DFT results

Within DFT-r2SCAN, HfTi5N6 (P-1, #2) (-2.4% isotropic strain within the (100) plane) is found to have a mean atomic volume of 9.5 Å^3/atom.
Within DFT-PBE, a freestanding sheet of NbPtS2Se2 is found to have an electronic density of states near the Fermi level (within about 0.2 eV) of 0.507 states/eV per atom.
Within DFT (LDA), Sr2PbSnO6 (Fm-3m, #225) (remark: doubtful: the gap is so narrow that the bands may be crossed or inverted) is found to have a computed bandgap of 0.04 eV.
Within DFT-PBEsol, Hf2TiO6 (P-3m1, #164) (at the lattice parameters of Hf2ZrO6) is found to have a computed direct band gap of 1.844 eV.
Sc2MgHfO6 (R-3, #148) (at 3 GPa) was studied in DFT-r2SCAN, where its length of lattice vector a equals 5.301 Å, its lattice constant c equals 14.59 Å, its ρ_calc equals 5.452 g/cm3, its mean NN distance equals 2.032 Å and its average distance from the Mg site to its 6 nearest neighbors equals 2.098 Å.
TiTa2Nb2Ru5 (P4/mmm) (at 5 GPa) was studied in DFT-PBE, where its mean atomic volume equals 15.4 Å^3/atom.
Within rigid-ion Morse (force field), MnO (R-3m) (-3% biaxial strain in the (0001) plane, other dimensions held) (remark: doubtful) is found to have a strain energy E_s of 20.53 meV atom⁻¹ and an avg. in-plane stress (+ = tension) of -10.74 GPa.
zinc(II) oxide (F-43m, #216) (under uniaxial strain of +0.8% in the [111] direction) was studied in PET-MAD-S 1.6+D3(BJ) (machine-learned potential), where its min. optical phonon freq. at Γ (imag. as negative) equals 394.5 cm⁻¹.
Within SCAN, Sr2HfZrO6 (Fm-3m, #225) is found to have a computed bandgap of 4.05 eV.
Within DFT-PBEsol, Cu2CdSnO4 (P-3m1, #164) (under uniaxial strain of -2% in the [1-100] direction) (remark: doubtful) is found to have an electronic density of states near the Fermi level (within about 0.2 eV) of 0.421 states/eV per atom and a strain energy E_s of 1.737 meV atom⁻¹.
ordered MoS0.5Se1.5 (P3m1, #156) was studied in r2SCAN+rVV10 (remark: doubtful: it includes the strain energy of another functional's geometry), where its formation energy from the elements equals -0.81 eV atom⁻¹.
Within DFT-PBEsol, Cs2SbNbO6 (P4/mmm, #123) is found to have a formation energy from the elements of -1.87 eV atom⁻¹.
epsilon-Bi2O3 (Pccn) was studied in B3LYP, where its computed direct band gap equals 3.757 eV. Experiment gives Bi2O3 (β, tetragonal, P-421c) a band gap of 2.58 eV.
Within HSE06@PBE, ordered Sn0.5Si0.5O2 (Pc, #7) (+1.5% isotropic strain within the (001) plane) is found to have a computed bandgap of 5.01 eV.
Within MACE-MPA-0 (machine-learned potential), ordered Si0.5Ge0.5 (P21/m, #11) (+2% isotropic strain within the (001) plane) is found to have a min. optical phonon freq. at Γ (imag. as negative) of 90.58 cm⁻¹.
HgGeSe2 (Pmn21, #31) (+1.2% isotropic strain within the (001) plane) was studied in SCAN (remark: doubtful: it relaxed to a cell whose proportions differ from the given one's by over 8%), where its strain energy E_s equals 0.936 meV atom⁻¹ and its avg. in-plane stress (+ = tension) equals 0.512 GPa.